{"compound": "amorphous Si3N4 with 4.3 NH2 and 4.3 NH per nm²", "system": "MoO2Cl2 adsorbed on a full inhibitor layer of CF3COOH (bound by CF3COOH + NH2* → C2O2F3* + NH3; 3.4 per nm²), less one molecule per cell,, 1.16 nm² cell", "method": "transition-state theory on HSE06-D3(BJ)//r2SCAN+rVV10", "remark": "not checked against measurements; one patch of a glass that a learned potential made; the slab has a lower form; with estimated vibrations", "Arrhenius E_des for intact molecular desorption at 400 °C [eV]": 1.02, "log10[k_des,mol (s⁻¹)] at 250 °C": 8.1, "log10[k_des,mol (s⁻¹)] at 400 °C": 10.3, "log10[k_des,mol (s⁻¹)] at 550 °C": 11.7}
{"compound": "gas-phase silylation ScCp3 + SiH4 → Sc(SiH3)Cp2 + CpH", "method": "ωB97X-D3(BJ)", "length of the reacting Sc–C bond in the first reactant [Å]": 2.51, "BO_Mayer(Sc–C) of the reacting bond in reactant 1": 1.66, "atomic charge of Sc in the first reactant from Hirshfeld population analysis [e]": 0.43, "separation between the H and Si atoms of the second reactant's reacting bond [Å]": 1.48, "Mayer's bond order for the reacting hydrogen-silicon bond in the second-listed reactant": 0.96}
{"compound": "gas-phase abstraction Co(tmeda)Cl2 + H → Co(CH3N(CH2)CH2CH2N(CH3)CH3)Cl2 + H2", "system": "tmeda: tetramethylethylenediamine", "method": "ωB97X-D3(BJ)", "new H-H bond length (product 2) [Å]": 0.76, "Mayer bond order of the new H-H bond in the second product": 1.00}
{"compound": "melt-quenched amorphous InGaZnO4 (quench rate 270 K/ps)", "system": "O atom (bonded to 1 In and 2 Ga; 3.99 Å from the defect) at interstitial H (charge -1; as a hydroxyl; nearest metals Ga at 2.5 Å, Zn at 2.6 Å, Ga at 2.6 Å, In at 2.8 Å and Ga at 3.0 Å)", "method": "HSE06 on r2SCAN geometries", "remark": "such values missed their lab check; a learned potential made the glass; metals trap two of the electrons, and in HSE06 such forms are almost never as stable as charge +1; includes a lasting rearrangement of the glass", "¹⁷O quadrupole coupling C_Q (eQV_zz/h) [MHz]": 3.45}
{"compound": "Mo vacancy on Mo/Si-terminated A15 Mo3Si(211)", "system": "ideal bulk truncation, energetically most favorable termination", "method": "r2SCAN + transition-state theory with r2SCAN vibrations", "remark": "this method missed its lab check on pure metals' adatoms; a lower path may exist; this ideal face wouldn't be stable in equilibrium", "base-10 logarithm of the defect diffusion coefficient (cm²/s) parallel to [01-1] at 300 °C": -26.3, "log10 of the surface-layer thickness–diffusivity product for mass transport (δD, cm^3 s^-1), 100 °C, along [01-1], at exact stoichiometry": -55.2, "log10 of the surface-layer thickness–diffusivity product for mass transport (δD, cm^3 s^-1), 300 °C, along [01-1], at exact stoichiometry": -39.1, "log10 of the surface-layer thickness–diffusivity product for mass transport (δD, cm^3 s^-1), 400 °C, along [01-1], at exact stoichiometry": -34.6}
{"compound": "methylated amorphous SiO2 (a model of SiOCH), with 2.8 Si-CH3 and 1.4 OH per nm²", "system": "reaction O-H* + RuCp2 → O-Ru(C5H5)* + CpH (RuCp2 = bis(cyclopentadienyl)ruthenium) at a full inhibitor layer of (dimethylamino)trimethylsilane (bound by SiMe3(NMe2) + H* → SiC3H9* + C2H7N; 0.7 per nm²), 1.45 nm² cell, gas at 10 Pa", "method": "transition-state theory on optB88-vdW//r2SCAN+rVV10", "remark": "not checked against measurements; one patch of a glass that a learned potential made; the slab may have a lower form; with estimated vibrations", "log10 of the net rate per site in s⁻¹ at 150 °C, ignoring competing reactions": -21.3, "log10 of the net rate per site in s⁻¹ at 250 °C, ignoring competing reactions": -16.4, "log10 of the net rate per site in s⁻¹ at 350 °C, ignoring competing reactions": -13.1}
{"compound": "4H-carborundum", "system": "Rh_C center, 4H, C(k) site, q = +1, defect concentration 1×10²⁰ cm⁻³, free-carrier scattering neglected, directionally averaged", "method": "PBEsol (partly with r2SCAN force constants) + T-matrix and Boltzmann transport", "remark": "the same calculation in r2SCAN missed its lab check on dopants that give free carriers; the defect's scattering is probably a little low; from a small supercell, whose images affect the defect strongly", "lattice thermal conductivity suppression (1 − κ_L/κ_L,0) at room temperature [%]": 71, "1/κ_defective − 1/κ_pristine at room temperature [m K/kW]": 5.7}
{"compound": "α-aluminium oxide", "system": "Ru_i center, spin magnetic moments of 0 and 1 μB in charge states +2 and +1, respectively", "method": "r2SCAN meta-GGA", "remark": "such energies were too low in their lab check", "vertical emission energy for radiative electron capture at charge state +2 [eV]": 0.90, "E_abs for electron photoemission to the conduction band from q = +1 (vertical) [eV]": 4.25, "vertical emission energy for recombination of a valence band hole with the defect in charge state +1 [eV]": 2.90, "vertical hole photoionization energy of the defect in charge state +2 [eV]": 6.25}
{"compound": "(2×2)-O/Ru(0001) (0.25 ML, hcp hollow)", "system": "C atom (in CH3; bonded to 3 H, and to 3 Ru of the surface) of reacted AlHMe2 (split into CH4Al (on O and Ru) and CH3 (on Ru)), θ = 0.99 nm⁻²", "method": "RPBE ΔSCF on r2SCAN+rVV10 geometries", "remark": "not checked against measurements; other products may be lower", "core-level C 1s binding-energy shift (relative to C bonded to 3 H and Al in gaseous AlHMe2, after adding the adsorbate-free surface's work function) [eV]": -0.66}
{"compound": "Zr (zirconium)", "space_group": "P63/mmc, no. 194", "system": "glide on (10-10) with slip vector 1/3[-12-10], compressed by 3% perpendicular to the plane, with the work term for that constant stress included", "method": "LDA on r2SCAN geometries", "remark": "not checked against measurements", "unstable stacking-fault energy, relaxed only along the normal [mJ/m²]": 241}
{"compound": "wurtzite GaN containing 33.3 at.% ytterbium relative to total cations", "system": "no applied stress, one SQS realization with cell contents Ga32Yb16N48, uniformly poled (one domain)", "method": "r2SCAN meta-GGA", "remark": "the same calculation in r2SCAN+rVV10 missed its lab check", "d33 piezoelectric coefficient [pm/V]": 14.5, "d31 piezoelectric coefficient [pm/V]": -6.0, "d15 piezoelectric coefficient [pm/V]": -4.1, "d33,f with in-plane substrate clamping, along c [pm/V]": 8.05}
{"compound": "initially bare Al(100), after adsorbing 0.8 O per nm²", "system": "reaction H2O(g) → O(surface) + H2(g), 1.27 nm² cell", "method": "r2SCAN+rVV10", "remark": "this method missed its lab check; a rebuilt layer, which a real surface needn't reach", "ΔE_r averaged over coverage from 0 to this value [eV]": -1.60}